First-principles data

1. PtTi(110) slab (space group P4/mmm), film thickness 9.8 Å: r2SCAN+SOC vacuum work function 4.30 eV
2. BaFSbSe2 (space group P2_1/c): HSE06+D3(BJ) calculated largest gap near EF 1.966 eV, calculated E_LUMO − E_HOMO 1.966 eV
3. AgCl6Na2Tl (space group R3), Pb incorporated on the Tl sublattice, 1/4 substitution: DD-r2SCANH calculated largest gap near EF 2.196 eV, maximum spin magnetic moment on a single atom 0.122 Bohr magnetons
4. CaCdI4 (space group C2/m), atomically thin sheet, 1L: TASK electron affinity (EA) 3.38 eV
5. AlDy (space group Pm-3m): DFT (PBEsol) a 3.557 angstrom, calculated density 6.989 g/cm^3, mean nearest-neighbour (NN) spacing 3.081 angstrom, closest atom–atom distance 3.081 angstrom [experiment: a = 3.683 Å (CsCl type, X-ray diffraction); AlDy (cubic): density 6.298 g/cm³ (X-ray density)]
6. Al6CoCu3(11-20) slab (space group P3m1), film thickness 8.1 Å: r2SCAN+rVV10 vacuum work function 4.72 eV
7. PbTe2(100) slab (space group Pnnm), film thickness 9.2 Å: rev-vdW-DF2 (remark: doubtful: it includes the strain energy of another functional's geometry) γ_surf 0.43 J m⁻²
8. wolframite-type magnesium tungstate (space group P2/c), Rh incorporated on the Mg sublattice, 1/4 substitution: r2SCAN meta-GGA net spin magnetic moment per cell 1 Bohr magnetons, maximum spin magnetic moment on a single atom 0.587 Bohr magnetons
9. ordered In0.875Ga0.125Se0.5S0.5 (space group P1), neutral In vacancy (site 2 of 7), relative to the pure elements, supercell of 32 atoms: OFR2 (remark: doubtful: it includes the strain energy of another functional's geometry) E_f 2.62 eV
10. NaRbS2Zn (space group C2/c), neutral S vacancy, 30-atom simulation cell: DFT-LDA calculated largest gap near EF 1.521 eV, calculated E_LUMO − E_HOMO 1.521 eV
11. Mo3Nb2W6(110) slab (space group C2/m), film thickness 8.8 Å: DFT-LDA DOS within ~0.2 eV of EF 0.861 states/eV per atom
12. Pd2Si2Y, thin film exposing the (100) face, thickness ≈ 8 Å, Au substituted for the outermost Pd: r2SCAN meta-GGA (remark: doubtful) DOS within ~0.2 eV of EF 0.451 states/eV per atom
13. BaInP (space group Pnma): SevenNet-0 (machine-learned potential) enthalpy of formation -0.79 eV/atom
14. Au2BaInSn(110) slab (space group P4/nmm), film thickness 9.8 Å: HSE06 hybrid DFT calculated bandgap energy 0.00 eV
15. ordered CuI2Br0.5Cl0.5 (space group Pm): DFT-LDA enthalpy of formation -0.70 eV/atom
16. pentaniobium trisilicide (space group Fmmm), Sb incorporated on the Si sublattice (site 3 of 3), 1/12 substitution: vdW-DF2 DOS within ~0.4 eV of EF 0.517 states/eV per atom